Compound & System & Theory & Remark & Result \\
\hline
substitutional Co on Al sites at the NiAl(110)/3C-SiC(111) interface (Si-terminated SiC) & area per solute 1.16 nm², supercell with 10:14 surface cells, rotation angle 10.9°, in-plane strains in SiC of 1.4% and -0.6% & DFT (r2SCAN) & not checked against measurements; an idealized interface, with no sites tried inside the SiC & minimum segregation energy over all sites, relative to a substitutional site in bulk NiAl (negative if bound) -0.30 eV \\
P substituting for Al at the coincidence interface of NiAl(110) with N-terminated wurtzite AlN(000-1) & one solute atom per 0.93 nm², matched at 8:11 surface cells, rotated by 12.4°, AlN strained by 3.7% and -2.7% & DFT (PBEsol) & not checked against measurements; an idealized interface, with no sites tried inside the AlN & minimum segregation energy over all sites, relative to a substitutional site in bulk NiAl (negative if bound) -0.82 eV \\
copper substituting for aluminum at the Σ7 (321)[$\bar{1}$11] symmetric tilt grain boundary in CsCl-type NiAl & solute swapped for an Al atom 0.5 Å from the plane of the boundary, one per 0.92 nm² of boundary area & DFT (r2SCAN) & not checked against measurements & segregation energy E$_{seg}$ (zero: solute substituting in bulk NiAl, negative: bound) -0.22 eV \\
Ru substituting for Al at the coincidence interface of NiAl(110) with Ta-terminated WC-type TaN(0001) & one solute atom per 1.51 nm², matched at 13:20 surface cells, rotated by 16.1°, TaN strained by 1.5% and -0.6% & DFT (r2SCAN) & not checked against measurements; an idealized interface, with no sites tried inside the TaN & minimum segregation energy over all sites, relative to a substitutional site in bulk NiAl (negative if bound) -1.60 eV \\
Ti replacing Al at the coincidence interface between NiAl(110) and Ru(0001) & solute at the most open Al position (substitutional), 0.93 nm² per solute, 8:15 matched surface cells, 30° in-plane twist, -0.2% and -2.2% strain on Ru & DFT (r2SCAN) & not checked against measurements; an idealized interface, with no sites tried inside the Ru & segregation energy E$_{seg}$ (zero: solute substituting in bulk NiAl, negative: bound) -0.35 eV \\
substitutional P on the Ni sublattice at the NiAl(110)/bilayer graphene coincidence interface & one solute per 1.04 nm² of interface, 9:20 surface-cell match, rotation angle 30°, graphene under 0.8% and -1.2% in-plane strain & RPBE+D4 & not checked against measurements; an idealized interface, with no sites tried inside the graphene & minimum segregation energy over all sites, relative to a substitutional site in bulk NiAl (negative if bound) -1.50 eV \\